Crystal	Symmetry	System	Functional	Remark	Result
amorphous mixed oxide of indium, gallium and zinc in the atomic proportions 3:2:1	-	O atom (bonded to 2 Ga and 1 Zn; 2.89 Å from the defect) at an O vacancy (charge 0; the missing O was bonded to 1 In and 2 Ga; nearest metals Ga at 1.5 Å, In at 1.9 Å, Ga at 2.2 Å, Ga at 3.4 Å and Ga at 3.5 Å)	DFT-r2SCAN	such values missed their lab check; a learned potential made the glass	oxygen-17 quadrupolar coupling C_Q 5.32 MHz; electric-field-gradient (EFG) asymmetry η 0.23
clean rutile GeO2 (110) surface	-	ordered monolayer of the sulfonic acid C8H18O3S (R-SO3H → RSO3* + H*, R = octyl, H* on a surface anion), 3.74 molecules per nm², 2 per cell	rev-vdW-DF2	sensitive to the slab's thickness	count of tail torsion angles in the gauche state 0 per cell; average number of bonds to the surface 1.5 per molecule; average O–Ge bond length (molecule–surface) 2.00 Å
La–Gd co-doped polar o-phase Hf0.5Zr0.5O2 (Pca2_1) with La on 3.12% and Gd on 3.12% of cation sites, compensated by vacancies on 1.56% of O sites	-	stress-free, one quasi-random Hf15Zr15LaGdO63 cell, uniform polarization reversal with oxygen crossing the cation planes, through Pbcm	DFT-PBEsol	not checked against measurements	barrier height for polarization switching 140.3 meV per formula unit; energy difference between the reversed and initial states at fixed dopant positions -3.0 meV per formula unit; half of the polarisation reversal 2P_s along the c-axis 65.8 μC/cm²
zircon-type ZrSiO4	-	O-site vacancy next to H at an interstitial site, charge 0, spin 1/2, about Cs symmetry, nucleus: O with 1 Si at 1.62 Å and 2 Zr at 2.12 to 2.25 Å, 4.42 Å from the atom with the most spin, mean of 2 alike	PBEsol on HSE06 geometries	this charge is never the stable one; the sign means little, as η is near 1	¹⁷O CQ 2.22 MHz
initially bare (110)-oriented rutile TiO2 after replacement of 5.2 × 10¹⁴ O atoms/cm² with 2 Br per atom removed	-	1.15 nm² cell	rev-vdW-DF2//r²SCAN+rVV10	a rebuilt layer, which a real surface needn't reach; sensitive to the slab's thickness	change in the vacuum level from the unmodified surface, with potentials aligned deep in the slab 0.77 eV
monoclinic HfO2	P21/c	C on O's site next to Nb on Hf's site, charge 0, spin 1/2, on the O site with 4 Hf at a mean 2.20 Å, about C1 symmetry	r²SCAN on HSE06 geometries	this charge is never the stable one	total carbon spin population 0.68 electrons; total hafnium spin population 0.10 electrons; total niobium spin population -0.01 electrons; total oxygen spin population 0.23 electrons
Br at the Σ5 (210)/[001] symmetric tilt GB in body-centred cubic Mo	-	most stable interstitial site, one solute atom per 0.89 nm²	DFT-r2SCAN	this method missed its lab check	segregation energy ΔE_seg from a bulk Mo substitutional site (negative if bound) -0.93 eV
SiO2 layer on the 4H-SiC(1-100) surface	-	C atom (bonded to 4 Si at 1.84 to 1.89 Å; 1.9 Å from the defect's centre; 0.3 Å into the 4H-SiC from the interface) at a Si dangling bond (backed by three C) (charge 0; spin moment 1 μB; 0.3 Å into the 4H-SiC from the interface) in a stack	PBEsol ΔSCF on HSE06 geometries	atoms' shifts narrowly missed their lab check; one small model of the interface	initial-state contribution to the C 1s core-level shift relative to the same atom without the defect 0.11 eV; core-hole screening contribution to the C 1s shift with respect to the same atom in the absence of the defect -0.09 eV
F at the Σ7 (321)[-111] symmetric tilt grain boundary in fcc Cu	-	substituting for Cu, 1.05 solute atoms per nm²	LAK + Landauer transport	the same calculation in r2SCAN missed its lab check on pure metals' clean boundaries; may not be converged	additional specific resistance due to the solute 0.087 fΩ m²; AR 0.249 fΩ m²; average electron reflection coefficient 22.2 %; specific Landauer conductance (per unit area) 0.8886 ×10¹⁵ S/m²
sapphire (alumina)	-	C replacing O next to Si replacing Al, charge +1, spin 1, about C1 symmetry, nucleus: O with 4 Al at 1.85 to 2.03 Å, 2.58 Å from the atom with the most spin	DD-PBE0 on HSE06 geometries	-	Fermi contact hyperfine coupling a_iso of ¹⁷O -18.6 MHz; ¹⁷O anisotropic hfi parameter (A∥ − a)/2 -5.71 MHz; ¹⁷O CQ 2.58 MHz; net unpaired spin inside the atomic Voronoi polyhedron 0.068 electrons
Cu diffusion along the coincidence interface of Ru(0001) with Si-terminated 3C-SiC(111)	-	matched at 4:3 surface cells, rotated by 30°, SiC strained by 1.4% and 1.4%	RPBE	the same calculation in r2SCAN missed its lab check; an idealized interface; metastable, as the host can rebuild around the defect	ΔE_seg (reference: most stable solute site in bulk Ru, negative = segregation favored) -0.68 eV
cuprous oxide	Pn-3m	H at an interstitial site, net spin 0 μB at charge +1 and 1 μB at charge 0, in a metastable form at charge 0	DFT-HSE06	one vibration describes it poorly; such values missed their lab check	S (q = +1, from the q = 0 geometry) 37; ħω_eff, charge state q = +1, along the +1/0 configuration coordinate 15 meV; ħω_eff, charge state q = 0, along the +1/0 configuration coordinate 12 meV; PL band width W(0 K) for hole capture by the 0 state 0.14 eV
gaseous Mo(NCMe)2⁻	-	quartet, anion of: bis(acetonitrile)molybdenum	B2GP-PLYP-D3(BJ)//ωB97X-D3(BJ)	-	electronic energy of the S = 1/2 state relative to the S = 3/2 state 0.02 eV
ZB indium phosphide	-	Be replacing In next to a P-on-In antisite, charge 0, Cs symmetry, local vibrational mode: the 7th highest of 13 found about its light atoms, mostly of atoms other than the defect's Be and P, in a phonon gap	DFT-r2SCAN	its lab check passed, but had no case like this; further local modes may be missing	harmonic vibrational frequency 265 cm⁻¹
α-cristobalite SiO2(101) slab with single (Q3) silanols at a coverage of 4.9 nm⁻²	-	C atom (in C10H26MoN3O; bonded to 3 H and N; one of 2 alike) of the adsorbed product of the step O-Mo(NtBu)2(NMe2)* + H2O → O-Mo(NtBu)(NHtBu)(NMe2)(OH)* (earlier: Mo(NtBu)2(NMe2)2 binds at O-H and loses NMe2 as HNMe2), coverage 0.61 per nm²	r²SCAN+rVV10	the product may have lower forms	smallest bond length d(C–H) 1.08 Å; longest C–H bond length 1.10 Å; carbon–nitrogen bond length 1.46 Å; z coordinate relative to the highest non-hydrogen atom of the slab without adsorbate 2.0 Å
1.56 at.% Be-substituted Si (Fd-3m, impurity density 7.7×10²⁰ cm⁻³)	-	periodic array of neutral dopants, at the undoped r2SCAN lattice, no spin-orbit coupling	TASK on r²SCAN geometries	the same calculation in HSE06 missed its lab check	hole optical effective mass 0.378 m₀; unscreened plasma frequency 2.38 eV
otherwise clean GaN(10-10) surface	-	reaction Ga(CH3)3(g) + NH2* → NH(Ga(CH3)2)* + CH4(g) (exchange with a surface group; the two bonds swap partners) at a surface Ga atom, a neighbouring N bears H, 1.32 nm² cell	r²SCAN+rVV10	the saddle covers only a later part of the step	QTAIM (Bader) charge of the reacting N atom at the transition state -1.42 e; QTAIM (Bader) charge of the reacting H atom at the transition state 0.33 e; QTAIM (Bader) charge of the reacting Ga atom at the transition state 1.47 e; QTAIM (Bader) charge of the reacting C atom at the transition state -0.43 e
amorphous In-Ga oxide (In:Ga = 1:2)	-	O atom (bonded to 2 In and 1 Ga; 3.23 Å from the defect) at an O vacancy (charge 0; the missing O was bonded to 2 In and 1 Ga; nearest metals In at 1.8 Å, Ga at 1.8 Å, In at 2.5 Å, Ga at 3.6 Å and Ga at 3.6 Å)	LAK on r²SCAN geometries	such values missed their lab check; a learned potential made the glass	oxygen-17 quadrupolar coupling C_Q 5.36 MHz
interstitial Cr in amorphous Si3N4	-	charge 0, mean over cells' lowest sites	DD-PBE0 on r²SCAN geometries	not checked against measurements; a learned potential made the glass; the guest binds to a flaw of the glass in some cells; the glass settled further in some cells	solution energy relative to a free chromium atom -2.79 eV
initially bare monoclinic WO3(001), after adsorbing 1.8 HBr per nm²	-	reaction HBr(g) → HBr(surface, split or whole), 1.08 nm² cell	r²SCAN+rVV10	not checked against measurements	mean reaction energy between zero coverage and this coverage -0.98 eV; avg. reaction energy, initial coverage 0.9 nm⁻², final coverage as stated -1.17 eV
bare (0001)-oriented Ru	-	band of the C-H stretch of CH bonded to two C and O (one mode per cell) at the reacting site after the step AlMe2(OiPr) → AlMe(OiPr)* + Me*, 1.0 nm² cell	DFT-PBEsol	such values missed their lab check in r2SCAN+rVV10; the product may have lower forms	harmonic frequency 2767 cm⁻¹
gas-phase ion-pair formation e⁻ + GaPhCl2 → GaPhCl⁺ + Cl⁻ + e⁻	-	-	CCSD(T)//ωB97X-D3(BJ)	not checked against measurements	reaction threshold energy from thermochemistry at 0 K 7.74 eV
bare AlN(10-10) surface	-	ordered monolayer of the amine C6H7N (R-NH2 → RNH2*, R = phenyl), 3.24 molecules per nm², 1 per cell	rev-vdW-DF2	not checked against measurements; protons moved, so the layer isn't quite the equation's product	monolayer formation energy per molecule from the uncoated substrate and the vapor (negative values favorable) -3.14 eV; reaction energy per unit area relative to the uncoated surface and gas-phase molecules (negative = favorable) -10.2 eV/nm²
titanium diboride	P6/mmm	one C atom captured by the B monovacancy, C next to 3 B, including the vacancy's formation, C taken from CH4 with release of H2, removed B referred to the pure element	r²SCAN+rVV10 on rescaled r²SCAN geometries	not checked against measurements	energy of solution ΔE_sol (ZPE not included) 2.72 eV; ZPE-corrected solution energy (ZPE from r2SCAN) 2.16 eV